Computed values

fluorinated m-HfO$_2$($\bar{1}$11) (18.3 F/nm²), one impact of a neutral 25 eV Ar atom, incident along the normal, aimed at a point 0.1 Å from the highest Hf atom, on a line that passes 0.54 Å from F 1.8 Å above the top and 0.10 Å from Hf at the top, slab at 0 K, depths below the host's highest atom, negative above it by r²SCAN molecular dynamics (remark: one trajectory, not a mean) => slab kinetic energy at 43.4 fs 12.46 eV, slab kinetic energy at 61.1 fs 9.64 eV, slab kinetic energy at 99.3 fs 8.90 eV, slab kinetic energy at 117.3 fs 8.67 eV, slab kinetic energy at 132.3 fs 8.10 eV, slab kinetic energy at 162.3 fs 7.57 eV
amorphous form of InGaZnO$_4$, O atom (bonded to 2 In and 1 Ga at 1.86 to 2.31 Å), quenched structure 3, no defects by r²SCAN (remark: such values missed their lab check; a learned potential made the glass) => C_Q (e²qQ/h) of ¹⁷O 3.69 MHz, quadrupolar asymmetry parameter η$_Q$ 0.41
H-terminated Si(100)-(2×1) with one H per dimer atom, reaction Si-H* + SiHCl3 → Si-Cl* + SiH2Cl2 (ligand's swap with surface hydrogen), calculated in a cell of 1.18 square nanometers by r²SCAN+rVV10 => ΔZPE‡ relative to the adsorbed pre-reaction complex -0.02 eV, zero-point energy correction to the transition-state energy relative to the separated reactants 0.00 eV, change in zero-point energy upon adsorption, before any reaction 0.02 eV, ΔZPVE from isolated reactants to isolated products 0.00 eV
the reaction Mo((CH3)3CN)2(N(CH3)2)2* → Mo((CH3)3CN)(N(CH3)2)2* + (CH3)3CN* on Mo(110) precovered with 4.6 NH per nm², 1.75 nm² cell by rev-vdW-DF2 (remark: this method missed its lab check on clean surfaces' barriers) => activation barrier relative to the adsorbed reactant 0.64 eV, apparent activation barrier, referenced to the gas-phase reactant -2.87 eV, transition-state destabilization relative to the clean surface, both energies referenced to the gas (positive = less stable) 1.35 eV
amorphous In-Ga-Zn oxide (In:Ga:Zn = 2:1:2), O atom (bonded to 2 In, 1 Ga and 1 Zn; 3.21 Å from the defect) at interstitial H (charge -1; as H on metal; nearest metals In at 1.9 Å, In at 2.0 Å, Zn at 3.1 Å, Zn at 3.3 Å and Zn at 3.5 Å) by HSE06 on r²SCAN geometries (remark: such values missed their lab check; a learned potential made the glass; usually not the lowest form at this charge; includes a lasting rearrangement of the glass) => C_Q (e²qQ/h) of ¹⁷O -1.87 MHz
gallium phosphide (space group #186), 1/3[$\bar{1}$2$\bar{1}$0](10$\bar{1}$0) slip, slip between the closely spaced atomic planes, d = 1.11 Å by HSE06 on r²SCAN geometries (remark: not checked against measurements) => unstable stacking fault energy γ$_{usf}$ with in-plane relaxation also allowed 1820 mJ/m²
wurtzite gallium nitride, nickel dopant on a gallium site, ground-state structure at each charge state q by DD-r²SCAN (remark: not checked against measurements) => (0/1-) charge transition level above the VBM 1.87 eV, pressure dependence of the (0/-1) level above E$_V$, d(E$_T$ − E$_V$)/dP 15 meV/GPa, pressure coefficient of E$_C$ − ε(0/-1) 22 meV/GPa
α-cristobalite SiO2(101) with 4.9 single silanols per nm², etch step (*O)3Sn(OH) + HF(g) → (*O)3SnF + H2O(g) (HF replacing OH; Sn in place of the reacting Si atom), 1.63 nm² cell by rev-vdW-DF2//r²SCAN+rVV10 (remark: not checked against measurements; a lower adsorbed state, with the proton already passed, may exist) => adsorption energy ΔE$_{ads}$ of the unreacted species (more negative = more strongly bound) -0.61 eV
4H-silicon carbide, interstitial hydrogen, 4H polytype, charge +1, atom: Si with 4 C at 1.86 to 1.96 Å, 3.0 Å from the defect by PBEsol ΔSCF on r²SCAN geometries (remark: such values missed their lab check; the frozen core may make Si's shifts 10 to 20% too large) => ΔE$_B$(Si 2p) relative to the same site in the perfect lattice 0.95 eV, Si 2p XPS chemical shift vs. the mean of all silicon sites in the defect-free crystal 0.93 eV
C54 TiSi2(001) / about 5 Å of melt-quenched TaN / C54 TiSi2(001) junction, mean of 3 small samples, listed from the bottom up, close-packed rows parallel, with a the shortest axis and c the longest by r²SCAN (remark: this method missed its lab check; a learned potential made the glass; the film is partly ordered; the film has reacted with the leads) => unrelaxed work of separation at the weakest rigid cut 3.72 J m⁻²
reaction Ir(MeCp)(cod)* + O* → Ir(cyclo[C(CH2)CHCHCHCH])(cod)* + OH* on Ir(211), cod: 1,5-cyclooctadiene by harmonic transition-state theory on r²SCAN+rVV10//rev-vdW-DF2 (remark: the same calculation in rev-vdW-DF2 missed its lab check on barriers) => log10(k$_f$/s⁻¹) at 200 °C, per site at unit coverages -2.5, log10(k$_f$/s⁻¹) at 300 °C, per site at unit coverages 0.1, log10(k$_f$/s⁻¹) at 400 °C, per site at unit coverages 2.0, log₁₀(k_−1/s⁻¹), reverse step, per site with θ = 1 for each reacting adsorbate, T = 300 °C -7.4
O-site N dopant in amorphous InGaZnO (In/Ga/Zn = 3/2/1), O site, original bond lengths 2.01 Å (Zn), 2.04 Å (In), 2.10 Å (In) by r²SCAN (remark: a learned potential made the glass; not checked against measurements, and a related check on crystals missed; the RPA puts such levels lower in energy; one site in one model) => (1+/1-) charge transition level below the CBM 0.57 eV
6-cation-layer α-Al$_2$O$_3$(11$\bar{2}$0) slab (corundum, R$\bar{3}$c) in vacuum, clean slab, indexed to a 4.8 × 4.8 × 13.0 Å bulk cell by r²SCAN+rVV10 (remark: not checked against measurements) => layer-averaged cation Bader charge (cation layer 1 from the surface, mean of top and bottom) 2.50 e, layer-averaged cation Bader charge (cation layer 2 from the surface, mean of top and bottom) 2.52 e, layer-averaged cation Bader charge (cation layer 3 from the surface, mean of top and bottom) 2.52 e
Al2Ca (space group Fd-3m), randomly placed Al vacancies, 5.9 per 100 lattice sites, or 9% of the Al sites, atoms at rest, averaged over directions by LDA + Kubo-Greenwood on PBEsol geometries (remark: not checked against measurements) => electrical resistivity in the T → 0 limit 56.1 μΩ cm, concentration-normalised residual resistivity of the defects 9.5 μΩ cm per % of sites
Ru(10$\bar{1}$5) with adsorbed Al(CH$_3$)$_3$ by RPBE//rev-vdW-DF2 (remark: the same calculation in rev-vdW-DF2 missed its lab check on binding energies; some starts fell apart, so it may be short-lived) => harmonic Gibbs free energy of adsorption at 10 Pa and 200 °C -0.21 eV, harmonic Gibbs free energy of adsorption at 10 Pa and 300 °C 0.06 eV, harmonic Gibbs free energy of adsorption at 10 Pa and 400 °C 0.32 eV
SiH$_2$I$_2$_ad → SiH$_2$I_ad + I_ad on TiSi$_2$(021) (C49 phase, Si termination, axes b > c > a) by r²SCAN+rVV10//rev-vdW-DF2 (remark: not checked against measurements) => energy change of the surface reaction, each species adsorbed on its own -1.76 eV